Within SevenNet-l3i5 (machine-learned potential), Mn2N2Ni3Pd3 (P4mm, no. 99) (uniaxial strain ∥ [001]: -0.8%) is found to have an energy difference ΔE with respect to the unstrained lattice of 0.446 meV atom⁻¹ and a uniaxial stress (tension positive) of -1.601 GPa.
Within r2SCAN meta-GGA, Zr2CN (P4/mmm) (+2.4% shear strain between [110] and [001]) is found to have a mean nearest-neighbor separation of 2.294 Å, a minimum first-shell distance around N of 2.289 Å and a longest N bond length in the first coordination shell of 2.377 Å.
Within DFT (PBEsol), vacancy-ordered double perovskite Cl6Cs2Te (ε_biax = -2% in the (001) plane) is found to have a calculated lowest direct band-gap energy E_dir of 2.751 eV.
FeNbSe4 (P-6m2, no. 187) (ε_biax = -2.4% in the (0001) plane) was studied in rev-vdW-DF2, where its magnetization M equals 0.2 μB per atom.